First-principles data

## clean RuAl(110), C atom (bonded to 2 H and 2 C; one of 2 alike) of intact adsorbed tricarbonyl(1,3-cyclohexadiene)ruthenium, at a coverage of 1.00/nm²
r2SCAN ΔSCF on r2SCAN+rVV10 geometries results
remark: not checked against measurements; a charge-transfer final state, so the main line may lie higher
core-level C 1s binding-energy shift (relative to C bonded to 2 H and 2 C in gaseous Ru(chd)(CO)3, after adding the adsorbate-free surface's work function): -1.25 eV
final-state (screening) part of the C 1s shift (relative to C bonded to 2 H and 2 C in gaseous Ru(chd)(CO)3, after adding the adsorbate-free surface's work function): -1.56 eV

## pair of neutral Kr and Rh atoms in vacuum, lowest electronic state found, interaction energy divided by the bare nuclear Coulomb repulsion
scalar-relativistic r2SCAN results
remark: not checked against measurements
V(r)/[Z₁Z₂e²/(4πε₀r)] at a separation of 0.3 Å: 0.127
V(r)/[Z₁Z₂e²/(4πε₀r)] at a separation of 0.35 Å: 0.0997
V(r)/[Z₁Z₂e²/(4πε₀r)] at a separation of 0.4 Å: 0.0807
V(r)/[Z₁Z₂e²/(4πε₀r)] at a separation of 0.45 Å: 0.0645
V(r)/[Z₁Z₂e²/(4πε₀r)] at a separation of 0.5 Å: 0.0511
V(r)/[Z₁Z₂e²/(4πε₀r)] at a separation of 0.6 Å: 0.0338

## Ge4Se3S (space group P-1), La on Ge's site, an ordered alloy, on the 2i site with 1 S + 2 Se neighbours at a mean 2.53 Å
DD-RSH-CAM results
remark: a further charge may be stable; this method missed its lab check
maximum stable charge state: 1 e
lowest stable charge state: 0.00 e

## 4H-SiC, oxygen in an interstitial position (Oᵢ)
r2SCAN with HSE06 band edges results
remark: a lower state may be missing; the host's gap may be too narrow
trap level Et − Ev (-2/0): 2.48 eV
trap depth Ec − Et (-2/0): 0.66 eV

## freestanding Hf₀.₅Zr₀.₅O₂ membrane with (010) faces and 12 cation layers, derived from the polar oIII polymorph (Pca2_1), polar axis along c, alternating Hf and Zr planes, clean surfaces
one-shot HSE06 on r2SCAN+rVV10 orbitals and geometries results
remark: not checked against measurements; the k-mesh can miss a band edge
mean IE of the two faces: 8.14 eV
average electron affinity (EA) of the top and bottom surfaces: 2.79 eV
calculated energy band gap (counting any surface states): 5.35 eV

## amorphous InGaZnO_x (In/Ga/Zn molar ratio 5/1/6), O atom (bonded to 1 In and 3 Zn; 2.62 Å from the defect) at interstitial H (charge -1; as a hydroxyl; nearest metals Zn at 2.4 Å, Zn at 2.5 Å, In at 2.6 Å, In at 2.6 Å and In at 3.1 Å)
HSE06 on r2SCAN geometries results
remark: such values missed their lab check; a learned potential made the glass; it may ionize in a larger cell; metals trap two of the electrons, and in HSE06 such forms are almost never as stable as charge +1; includes a lasting rearrangement of the glass
C_Q (e²qQ/h) of ¹⁷O: -1.56 MHz

## step from cyclo[C(CH(CH₂)₂)CHCC(CH₃)(O)CHCH]* and O* (initial state) to cyclo[C(CH(CH₂)₂)CCHC(CH₃)(O)CCH]* and OH* (final state) on the Ru(101̄5) facet
rev-vdW-DF2 results
remark: this method missed its lab check
Ea relative to separately adsorbed reactants: 1.42 eV

## CuAl₂ (space group I4/mcm), chemical (antisite) disorder, long-range order parameter S = -0.01, with 1 fully ordered and 0 fully disordered
r2SCAN on PBEsol geometries results
remark: the lattice partly rebuilt itself on relaxing; a cell changed shape, which a film might not allow
approximate relative contribution of copper to the PDOS at EF: 56 %
approximate relative contribution of aluminum to the PDOS at EF: 44 %

## low-density amorphous InGaZnO₄ (4.75 g/cm³), Zn atom (bonded to 4 O; 2.13 Å from the defect) at an O vacancy holding one H (charge -1; as H on metal; the missing O was bonded to 1 Ga and 3 Zn; nearest metals Ga at 1.7 Å, Zn at 1.8 Å, Zn at 2.1 Å, Ga at 3.7 Å and In at 3.7 Å)
HSE06 on r2SCAN geometries results
remark: such values missed their lab check; a learned potential made the glass; it may ionize in a larger cell; metals trap two of the electrons, and in HSE06 such forms are almost never as stable as charge +1
⁶⁷Zn quadrupolar coupling constant C_Q: 23.5 MHz

## amorphous Y2Si2O7, reaction Y-O + H2O → Y-OH + H-O of one molecule with one Y-O bond, at one 2.37 Å bond picked as typical, with the attacked Y bonded to 7 O, and the leaving O to 1 Si and 2 Y at angles of 87° and 129° to the bond
r2SCAN+rVV10 results
remark: a learned potential made the glass; other bonds change too
ZPE(pre-reaction complex) − ZPE(free molecule) − ZPE(empty glass): 0.13 eV

## β-Ga₂O₃, selenium replacing oxygen (SeO), 3-fold O site with 2 octahedral Ga neighbors, q = 0, orientational average
r2SCAN + T-matrix and Boltzmann transport results
remark: this method missed its lab check
lattice thermal conductivity κL (300 K, 1e17 defects/cm³): 18.7 W/mK
lattice thermal conductivity at 300 K for a defect concentration of 1 × 10¹⁸ cm⁻³: 18.7 W/mK
lattice thermal conductivity at 300 K for a defect concentration of 1 × 10¹⁹ cm⁻³: 18.4 W/mK
300 K lattice thermal conductivity at a defect density of 1E20 cm-3: 16.3 W/mK
lattice thermal conductivity at 300 K for a defect concentration of 1 × 10²¹ cm⁻³: 10.3 W/mK

## TaSi2 (space group P6222), interstitial Ta
PBEsol results
remark: the same calculation in r2SCAN missed its lab check on diffusion in compounds; a lower path may exist
migration barrier in the basal plane: 0.85 eV
sum of defect formation energy and basal-plane migration barrier, stoichiometric crystal at 300 °C: 7.69 eV
migration barrier along c: 0.79 eV
c-axis diffusion activation energy Q, E_f + Em, stoichiometric composition at 300 °C: 7.63 eV

## reaction Mo(N(CH3)2)4* + H* → Mo(N(CH3)2)3* + HN(CH3)2* on Mo(321)
r2SCAN+rVV10//rev-vdW-DF2 results
remark: the same calculation in rev-vdW-DF2 missed its lab check; the barrier may be far too high, as the path may not begin at the reactant's lowest pose; only an estimate, as no saddle converged; further bonds break past the saddle
Ea relative to separately adsorbed reactants: 0.90 eV

## sinoite (Si₂ON₂), yttrium replacing silicon (YSi)
r2SCAN results
Bader charge on Y for defect charge state q = +3: 2.18 e
Bader charge on Y for defect charge state q = -1: 2.11 e

## Mo/N-terminated β-Mo₂N(001) with adsorbed Mo(C₆H₆)₂(NH₃)
optB88-vdW//rev-vdW-DF2 results
remark: the same calculation in rev-vdW-DF2 missed its lab check
ΔEf [Mo(s), CH₄(g), NH₃(g), H₂(g) reference]: 9.04 eV

## Si dangling bond bonded to two C atoms and one N atom near the interface between nitrided SiO₂ and 4H-SiC(112̄0), 0.6 Å into the 4H-SiC from interface 1, total charge +1, reaction: Si-H + H in a bond of the channel → bare Si + H2
HISS + transition-state theory with a kT/h prefactor results
remark: one path at one site in one model; the bonds that change differ from those named; the same calculation in HSE06 missed its lab check
log10 of the forward rate constant (s⁻¹) from the ZPE-corrected barrier at 125 °C: 2.5
log10 of the forward rate constant (s⁻¹) from the ZPE-corrected barrier at 400 °C: 7.0
zero-point-corrected log10 of the reverse reaction rate in s⁻¹ at 125 °C: -0.8
zero-point-corrected log10 of the reverse reaction rate in s⁻¹ at 400 °C: 5.0

## gaseous CF2Cl⁻, singlet, anion of: chlorodifluoromethyl radical
ωB97X-D3(BJ) results
zero point energy (ZPE): 0.212 eV

## amorphous InGaZnO_x (In/Ga/Zn molar ratio 1/2/1), O atom (bonded to 4 In; 3.60 Å from the defect) at interstitial H (charge +1; as a hydroxyl; nearest metals Ga at 2.4 Å, Zn at 2.7 Å, In at 2.7 Å, Ga at 2.8 Å and In at 3.0 Å)
r2SCAN results
remark: such values missed their lab check; a learned potential made the glass
C_Q (e²qQ/h) of ¹⁷O: 2.16 MHz
quadrupole asymmetry parameter η: 0.62

## TiGeSb (space group P4/nmm), r2SCAN structure
LAK results
(ρ₀λ)_a, constant mean free path: 12.7 ×10⁻¹⁶ Ω m²
product of bulk resistivity and electron mean free path for current along c, with constant mean free path: 48.1 ×10⁻¹⁶ Ω m²
ρλ (constant λ, from direction-averaged σ): 16.8 ×10⁻¹⁶ Ω m²

## SiO₂/Al₀.₂₅Ga₀.₇₅N structure with polar interfaces, model's 9 Ga atoms bonded to three N and one O in the Al0.25Ga0.75N in a stack
PBEsol on HSE06 geometries results
remark: atoms' shifts narrowly missed their lab check; one small model of the interface
avg. initial-state Ga 2p CLS vs. mean BE in the Al₀.₂₅Ga₀.₇₅N interior: -0.08 eV
lowest value of the initial-state Ga 2p core-level shift (CLS) with the mean line inside the Al₀.₂₅Ga₀.₇₅N set to zero: -0.60 eV
maximum initial-state Ga 2p binding energy with the mean line inside the Al₀.₂₅Ga₀.₇₅N taken as zero: 0.66 eV

## bare Cu(111) slab, reaction SiMe3(OMe) → SiMe3* + OMe* (SiMe3(OMe) = methoxytrimethylsilane), A = 0.88 nm², P = 10 Pa
transition-state theory on optB88-vdW//r2SCAN+rVV10 results
remark: r2SCAN+rVV10 missed its lab check on sticking probabilities; with estimated vibrations
log k (base 10, k in s⁻¹) for the surface reaction from the adsorbed state at 250 °C: -2.4

## adsorbed MoOCl₄ on bare Co(0001), adsorbed as the whole molecule, 1.19 per square nanometre
r2SCAN+rVV10 results
remark: at best metastable, as a reacted form is lower in r2SCAN+rVV10
adsorbate charge state from Bader charge analysis (net charge, electron gain negative): -1.67 e
adsorbate-induced work-function shift, Δφ: 0.39 eV
absolute Hirshfeld spin moment of the adsorbate: 1.47 μB

## an α-In2Se3-type monolayer of In2S3, at +1% biaxial strain, in a form with sixfold metals and the middle anion moved towards a lower metal, on the polar form's lattice
r2SCAN+rVV10 results
remark: not checked against measurements
energy relative to the polar form: 2.90 meV per 5-atom cell

## polar orthorhombic (Pca21) Hf0.5Zr0.5O2 with Er on 18.8% of the cation sites and compensating vacancies on 4.69% of the O sites, stress-free, one quasi-random Hf13Zr13Er6O61 cell
r2SCAN+rVV10 results
remark: the polar phase is strongly distorted; a more distorted form of the stress-free polar phase is lower
unit-cell volume per cation site: 34.30 Å³
avg. polar displacement of anions vs. ideal fluorite lattice sites: 0.204 angstrom